We ran r2SCAN and r2SCAN+rVV10 on monoclinic Bi<sub>3</sub>SbSe<sub>3</sub> (P2<sub>1</sub>/m, no. 11) (remark: has imaginary modes) and found that its ε<sub>inf</sub> is 39.0, its refractive index n is 6.24, its optical anisotropy Δn is 1.275, its reflectance R (hν < E<sub>g</sub>) is 0.524, its electronic polarizability α<sub>e</sub> is 49.5 Å³ per formula unit and its maximum polar LO phonon wavenumber is 176 cm-1.
When conduction-band electrons in hexagonal silver fluoride (AgF) (P6<sub>3</sub>/mmc, no. 194) is calculated with HSE06 with spin–orbit coupling, the Seebeck coefficient α for a doping density of 1e+18/cm³ at 600 K is -477 uV/K, the Seebeck coefficient α for a doping density of 1e+19/cm³ at 600 K is -282 uV/K and the Seebeck coefficient α for a doping density of 1e+20/cm³ at 600 K is -112 uV/K.
When trigonal magnesium zinc antimonide (Mg<sub>2</sub>ZnSb<sub>2</sub>) (P3m1, no. 156) is calculated with r2SCAN, the root mean square atomic displacement (Mg, ∥ c, 298 K) is 0.137 Å, the square root of the mean-square displacement (MSD) of Mg along an axis normal to c at 298 K is 0.155 Å, the root mean square atomic displacement (Zn, ∥ c, 298 K) is 0.157 Å, the square root of the mean-square displacement (MSD) of Zn along an axis normal to c at 298 K is 0.139 Å, the root mean square atomic displacement (Sb, ∥ c, 298 K) is 0.117 Å and the square root of the mean-square displacement (MSD) of Sb along an axis normal to c at 298 K is 0.138 Å.
When monoclinic Ba<sub>2</sub>Bi<sub>2</sub>O<sub>2</sub>Te<sub>3</sub> (C2/m, no. 12) (at 300 K) is calculated with r2SCAN+rVV10, the lattice thermal conductivity κ<sub>L</sub> is 1.6 W/(m·K), the k<sub>L</sub> (no isotope scattering) is 1.6 W/(m·K), the κ<sub>ph</sub> with boundary scattering for 100 nm grains is 1.3 W/(m·K), the lattice component of thermal diffusivity is 1.2 mm²/s, the heat capacity at constant volume (C<sub>v</sub>) is 1.30 MJ/(m³ K) and the heat-capacity-weighted anharmonic linewidth (% of frequency) is 1.7.